First-principles data

* ordered ZnSi₀.₅Ge₀.₅N₂ [Pc]: PET-MAD-S 1.6 (machine-learned potential) transverse speed of sound in a polycrystal 4.505 km/s, elastic Debye temperature 674.1 K
* MgCdAg2Sc2Te6 [P1]: GGA-PBEsol shear modulus (Hill average) 7.18 GPa, Young's modulus (Hill average) 20.38 GPa, highest zone-centre vibration of the computed cell 252.0 cm⁻¹, energy of mixing from MgAgScTe3 and CdAgScTe3 in the Cm structure 0.271 meV/atom, Poisson's ratio (Hill average) 0.420, longitudinal speed of sound in a polycrystal 3.205 km/s
* La2AlInO6 [R-3]: r2SCAN+D4 static permittivity 29.9
* AgNiP [I4/mmm]: r2SCAN+rVV10 density of states within about 0.2 eV of the Fermi level 0.588 states/eV per atom
* molybdenum trioxide-II [P2₁/m], biaxial ε∥ = +4.5%, (001) plane: rVV10 energy relative to the unstrained cell 27.34 meV/atom, mean in-plane stress, positive in tension 6.793 GPa
* rock-salt magnesium selenide, [110]–[001] shear strain: +1.8%: HSE03 calculated smallest direct gap 3.274 eV, energy relative to the unstrained cell 0.940 meV/atom, shear stress 0.836 GPa; vs measured: unstrained MgSe (zincblende, F-43m): band gap = 4.0 eV
* AlB2-type hafnium diboride, +1.5% uniaxial strain parallel to [112̄0]: PET-OMAD-S (machine-learned potential) lowest optical phonon at the zone centre (negative if imaginary) 409.2 cm⁻¹
* AgInAt₄ [I4̄], ε_biax = +1.6% in the (001) plane, all other strains zero: r2SCAN+D4 mean electronic relative permittivity 4.777, long-wavelength refractive index (mean over directions) 2.186
* 2H-tantalum ditelluride [P6₃/mmc]: HSE (remark: doubtful: it includes the strain energy of another functional's geometry) energy of formation -0.44 eV/atom
* Ga3NPSb [P3m1], +1.5% shear strain between [0001] and [11-20]: HSE density of states within about 0.2 eV of the Fermi level 0.080 states/eV per atom, energy relative to the unstrained cell 0.516 meV/atom, shear stress 0.558 GPa
* SrMgAu₂ [P4/mmm]: GGA-PBEsol bulk modulus 61 GPa
* BaNi3Li2 [P6/mmm]: HSE elastic constant C33 106.6 GPa, elastic constant C44 17.47 GPa, Poisson's ratio (Hill average) 0.310, longitudinal speed of sound in a polycrystal 3.916 km/s, transverse speed of sound in a polycrystal 2.053 km/s, elastic Debye temperature 272.8 K